DFT results

O hopping along Si²⁺-CH2(for O)-Si⁴⁺ at a thick Si(001)/SiO2 interface, model F (across 28: Si-O-Si 167°) was studied in HSE06 (VASP, on a learned potential's structure), where its final-state energy relative to the initial state of the hop equals -0.0993 eV and its activation energy for migration equals 2.86 eV.

Within r2SCAN (CP2K, on a learned potential's structure), S migration along O-Si⁴⁺-O at the Si(001)/SiO2 interface under +5.0% strain (model B, around site 21, Si-O-Si angles 150° and 141°) is found to have a final-state energy relative to the initial state of the hop of -0.579 eV and an activation energy for migration of 1.13 eV.

Within PET-MAD (a learned potential), B hopping along Si⁰-Si³⁺-O at a Si(110)/SiO2 interface, model E (entry 1: Si-Si 2.34 Å, Si-O-Si 115°) with charge +1 is found to have a final-state energy relative to the initial state of the hop of 0.361 eV and an activation energy for migration of 0.923 eV.

Within PET-MAD (a learned potential), germanium migration along the Si⁰–Si³⁺–O pathway in model A of the interface between (001) silicon and SiO2 (entry 2, with Si–Si bond length 2.33 Å and Si–O–Si bond angle 124°) under an applied strain of +6.0% is found to have a final-state energy relative to the initial state of the hop of 1.67 eV and an activation energy for migration of 1.88 eV.

Within hybrid DFT (HSE06), S hopping in a-SiO2 (path Ga–O–Si⁴⁺, Ga replacing Si⁴⁺, model B, across 2, θ(Si–O–Si) = 117°) is found to have a final-state energy relative to the initial state of the hop of 0.445 eV and an activation energy for migration of 0.866 eV.

Within hybrid DFT (HSE06), N hopping along Si⁰-Si²⁺-O at a Si(001)/SiO2 interface, model B (entry 21: Si-Si 2.35 Å, Si-O-Si 142°) at -1.2% strain is found to have a final-state energy relative to the initial state of the hop of 3.80 eV and an activation energy for migration of 4.18 eV.

Within PET-MAD (a learned potential), H hopping along Si³⁺-Si³⁺-CH2(for O) at a Si(110)/SiO2 interface, model H (entry 10: Si-Si 2.32 Å, Si-O-Si 122°) at +3.0% strain is found to have a final-state energy relative to the initial state of the hop of 0.0732 eV and an activation energy for migration of 1.74 eV.

diffusion of lithium via the O–Si⁴⁺–O pathway around site 5 in model H of the SiO2/Si(110) interface (∠Si–O–Si = 114° and 134°) was studied in PET-MAD (a learned potential), where its final-state energy relative to the initial state of the hop equals -0.0504 eV and its activation energy for migration equals 0.152 eV.

Within PET-MAD (a learned potential), an atom of arsenic migrating along Si(0)–Si(II)–O at the model A (001) Si–SiO2 interface (entry 34, 2.38 Å Si–Si bond, 142° Si–O–Si angle) is found to have a final-state energy relative to the initial state of the hop of 0.931 eV and an activation energy for migration of 1.65 eV.

Within PET-MAD (a learned potential), the S jump along Si(0)–C–CH2 with C in place of Si(II) and CH2 in place of O at the SiO2/Si(110) interface (model H, entry 20, d(Si–Si) = 2.40 Å, θ(Si–O–Si) = 129°, strain ε = -2.0%) is found to have a final-state energy relative to the initial state of the hop of 1.15 eV and an activation energy for migration of 2.07 eV.

Within HSE06 (CP2K, on relaxed structures), O hopping along O-Si⁴⁺-O in amorphous SiO2 with an oxygen vacancy (around 63: Si-O-Si 127° and 147°) is found to have a final-state energy relative to the initial state of the hop of -0.969 eV and an activation energy for migration of 0.984 eV.

P migration along Si³⁺–O–Si³⁺ at the Si(111)/SiO2 interface (model A, across site 36, Si–O–Si angle 152°) was studied in PET-MAD (a learned potential), where its final-state energy relative to the initial state of the hop equals -0.201 eV and its activation energy for migration equals 0.986 eV.

Within HSE06 (VASP, on relaxed structures, test path: True), the Si jump along O–Si(IV)–O around site 25 (120° and 124° Si–O–Si angles) in +1.5%-strained a-SiO2 (structural model E) is found to have a final-state energy relative to the initial state of the hop of 0.514 eV and an activation energy for migration of 1.64 eV.

Within HSE06 (CP2K, on a learned potential's structure), C diffusion (q = -1) via the O–Si⁴⁺–O path around site 31 (∠Si–O–Si = 161° and 148°) in Si(001)/SiO2 interface model A is found to have a final-state energy relative to the initial state of the hop of -0.958 eV and an activation energy for migration of 0.315 eV.

B hopping along Ge(for Si³⁺)-O-Si⁴⁺ at a Si(110)/SiO2 interface, model A (across 19: Si-O-Si 143°) at +4.4% strain was studied in PET-MAD (a learned potential), where its final-state energy relative to the initial state of the hop equals -0.181 eV and its activation energy for migration equals 0.78 eV.